Nb2VIr9 in P4/mmm / DFT-r2SCAN / interband imaginary permittivity ε″ at 3 eV 36 / interband imaginary permittivity ε″ at 5 eV 12
cubic MoCr4Al in F-43m, cubic / DFT-r2SCAN / interband imaginary permittivity ε″ at 3 eV 27 / interband imaginary permittivity ε″ at 5 eV 13
SrLaNi2Sn4 in Amm2 / DFT-r2SCAN / interband imaginary permittivity ε″ at 3 eV 14 / interband imaginary permittivity ε″ at 5 eV 8.2
Y3Pt3In2Sn in Amm2 / DFT-r2SCAN / interband imaginary permittivity ε″ at 3 eV 14 / interband imaginary permittivity ε″ at 5 eV 8.1
Ta6PtGa in Pm-3 / DFT-r2SCAN / interband imaginary permittivity ε″ at 0.5 eV 98 / interband imaginary permittivity ε″ at 0.75 eV 36 / interband imaginary permittivity ε″ at 1 eV 27 / interband imaginary permittivity ε″ at 1.25 eV 43 / interband imaginary permittivity ε″ at 1.5 eV 52 / interband imaginary permittivity ε″ at 2 eV 33
tetragonal Ba2CuOsO6 in I4/mmm, tetragonal / r²SCAN+U / interband imaginary permittivity ε″ at 0.5 eV 1.7 / interband imaginary permittivity ε″ at 0.75 eV 0.09 / interband imaginary permittivity ε″ at 1 eV 0.01 / interband imaginary permittivity ε″ at 1.25 eV 0.01 / interband imaginary permittivity ε″ at 1.5 eV 0.08 / interband imaginary permittivity ε″ at 2 eV 1.2
rhombohedral Sc4MgPdZn2 in R-3m, rhombohedral / DFT-r2SCAN / interband imaginary permittivity ε″ at 3 eV 8.6 / interband imaginary permittivity ε″ at 5 eV 8.6
hexagonal CeNiZn in P-62m, hexagonal / DFT-r2SCAN / interband imaginary permittivity ε″ at 3 eV 18 / interband imaginary permittivity ε″ at 5 eV 6.7
monoclinic Mg2Pd4Cu3 in C2/m, monoclinic / DFT-r2SCAN / interband imaginary permittivity ε″ at 0.5 eV 71 / interband imaginary permittivity ε″ at 0.75 eV 28 / interband imaginary permittivity ε″ at 1 eV 22 / interband imaginary permittivity ε″ at 1.25 eV 19 / interband imaginary permittivity ε″ at 1.5 eV 18 / interband imaginary permittivity ε″ at 2 eV 14
Ca2Pt2Au in Immm / DFT-r2SCAN / interband imaginary permittivity ε″ at 0.5 eV 21 / interband imaginary permittivity ε″ at 0.75 eV 22 / interband imaginary permittivity ε″ at 1 eV 29 / interband imaginary permittivity ε″ at 1.25 eV 21 / interband imaginary permittivity ε″ at 1.5 eV 19 / interband imaginary permittivity ε″ at 2 eV 11
tetragonal La12MgAl3 in P4/mmm, tetragonal / DFT-r2SCAN / interband imaginary permittivity ε″ at 3 eV 8.6 / interband imaginary permittivity ε″ at 5 eV 6.4
tetragonal Y2IrAg in P4/mmm, tetragonal / DFT-r2SCAN / interband imaginary permittivity ε″ at 0.5 eV 48 / interband imaginary permittivity ε″ at 0.75 eV 29 / interband imaginary permittivity ε″ at 1 eV 11 / interband imaginary permittivity ε″ at 1.25 eV 8.7 / interband imaginary permittivity ε″ at 1.5 eV 9.6 / interband imaginary permittivity ε″ at 2 eV 7.7